Calculated properties

| Compound | Symmetry | System | Theory | Result |
|---|---|---|---|---|
| rhombohedral Sc4Ir3 | R-3m, No. 166 | (0001)-oriented surface, 7.3 Å thick | HSE | WF 2.9 eV |
| rhombohedral LaPt4CuGa2 | R-3m, No. 166 | - | r²SCAN | volume per atom 17 Å^3/atom |